Computed values

formula; symmetry; system; functional; remark; surface energy γ [J/m2]
GaAs3; #160; (01-18) slab; r²SCAN+rVV10; perhaps lowered by a distortion; 0.41
CaRe2O8; #198; (110) slab; r2SCAN; perhaps lowered by a distortion; 0.28
Pb3O4; P42/mbc; (100) surface; r2SCAN; -; 0.32
KLiMgSiS4; #82; (101) slab; r²SCAN+rVV10; perhaps lowered by a distortion; 0.54
Y4Pt4O13; #44; (112) slab; r2SCAN; may be polar; 1.69
NaLiYScSeS3; #160; (10-14) slab; r2SCAN; -; 0.61
TiTa4N6; #182; (21-30) slab; r2SCAN; -; 2.58
KGaAl2SnP4; #156; (0001) slab; r²SCAN+rVV10; may be polar; 0.54